First-principles data

We ran harmonic transition-state theory on r²SCAN+rVV10//rev-vdW-DF2 on cyclo[CCHCHCHCCHCHCH]* → CHCHCCHCHCHCCH* on Rh(100) (remark: the same calculation in rev-vdW-DF2 missed its lab check on barriers) and found that its decadic logarithm of the forward rate coefficient in s⁻¹ at 200 °C is 5.9, its decadic logarithm of the forward rate coefficient in s⁻¹ at 300 °C is 7.2, its decadic logarithm of the forward rate coefficient in s⁻¹ at 400 °C is 8.1 and its log10 of the reverse rate constant in s⁻¹ at 300 °C is -5.8.
We ran harmonic transition-state theory on RPBE//rev-vdW-DF2 on the reaction Ir(EtCp)* → Ir* + (EtCp)* on Ir(211) (remark: an adsorbate's ring lies on the surface, and has nearly left its metal; the saddle has no imaginary mode on a rigid slab; the barrier may be too low, as DFT didn't follow the whole path; a much lower path may exist) and found that its decadic logarithm of the forward rate coefficient in s⁻¹ at 200 °C is -1.0, its decadic logarithm of the forward rate coefficient in s⁻¹ at 300 °C is 1.5 and its decadic logarithm of the forward rate coefficient in s⁻¹ at 400 °C is 3.3.
We ran harmonic transition-state theory on RPBE//rev-vdW-DF2 on Si3H8(ads) → SiH3SiHSiH3(ads) + H(ads) on Si-terminated tetragonal MoSi2(112), C6H6-precovered at 1.8 nm⁻² (periodic surface cell of 1.65 square nanometres) (remark: the reactant is unbound in this method, so this means little) and found that its decadic logarithm of the forward rate coefficient in s⁻¹ at 200 °C is 1.7, its decadic logarithm of the forward rate coefficient in s⁻¹ at 300 °C is 3.4 and its decadic logarithm of the forward rate coefficient in s⁻¹ at 400 °C is 4.5.
We ran harmonic transition-state theory on r²SCAN+rVV10//rev-vdW-DF2 on the bond-breaking step that turns adsorbed CH3N(CH2)CH3 into adsorbed CH3N(CH)CH3 plus hydrogen adatom on Al/Ru-terminated RuAl(110) (remark: the same calculation in rev-vdW-DF2 missed its lab check on barriers; the slab's lower magnetic state isn't used) and found that its decadic logarithm of the forward rate coefficient in s⁻¹ at 200 °C is 11.7, its decadic logarithm of the forward rate coefficient in s⁻¹ at 300 °C is 11.9, its decadic logarithm of the forward rate coefficient in s⁻¹ at 400 °C is 12.1 and its log₁₀(k_−1/s⁻¹), reverse step, per site with θ = 1 for each reacting adsorbate, T = 300 °C is 7.1.
We ran harmonic transition-state theory on RPBE//rev-vdW-DF2 on the reaction MoH2(Cp)* → MoH(Cp)* + H* on Mo(321) and found that its decadic logarithm of the forward rate coefficient in s⁻¹ at 200 °C is 10.6, its decadic logarithm of the forward rate coefficient in s⁻¹ at 300 °C is 11.1, its decadic logarithm of the forward rate coefficient in s⁻¹ at 400 °C is 11.4 and its log₁₀(k_−1/s⁻¹), reverse step, per site with θ = 1 for each reacting adsorbate, T = 300 °C is 8.9.
We ran harmonic transition-state theory on rev-vdW-DF2 on the reaction Zn(C2H5)2* → Zn(C2H5)* + C2H5* on Ru(0001) precovered with 3.1 Me-amd per nm² (1.59 nm² cell, Me-amd: N,N'-dimethylacetamidinate) (remark: this method missed its lab check on clean surfaces' barriers; may be too fast, as any rise to the separated fragments isn't counted) and found that its decadic logarithm of the forward rate coefficient in s⁻¹ at 200 °C is 10.7, its decadic logarithm of the forward rate coefficient in s⁻¹ at 300 °C is 10.9 and its decadic logarithm of the forward rate coefficient in s⁻¹ at 400 °C is 11.0.
When the reaction Ni(Me-amd)2* → Ni(CH3NC(CH3)NCH2)(Me-amd)* + H* on Al/Ni-terminated NiAl(110) precovered with 12.2 Al per nm² (1.64 nm² cell, Me-amd: N,N'-dimethylacetamidinate) is calculated with harmonic transition-state theory on r²SCAN+rVV10//rev-vdW-DF2 (remark: the same calculation in rev-vdW-DF2 missed its lab check on clean surfaces' barriers; the surface itself rearranges; an adsorbed state may be short-lived; may be too fast, as any rise to the separated fragments isn't counted), the decadic logarithm of the forward rate coefficient in s⁻¹ at 200 °C is -4.1, the decadic logarithm of the forward rate coefficient in s⁻¹ at 300 °C is -1.0 and the decadic logarithm of the forward rate coefficient in s⁻¹ at 400 °C is 1.1.
When the reaction Al(CH3CH(CH2)CH3)2* → Al(CH3CH(CH2)CH3)* + CH3CH(CH2)CH3* on Al-terminated Ni2Al3(10-11) is calculated with harmonic transition-state theory on rev-vdW-DF2 (remark: this method missed its lab check on barriers; the saddle has no imaginary mode on a rigid slab), the decadic logarithm of the forward rate coefficient in s⁻¹ at 200 °C is 11.0, the decadic logarithm of the forward rate coefficient in s⁻¹ at 300 °C is 11.2, the decadic logarithm of the forward rate coefficient in s⁻¹ at 400 °C is 11.4 and the log₁₀(k_−1/s⁻¹), reverse step, per site with θ = 1 for each reacting adsorbate, T = 300 °C is 5.5.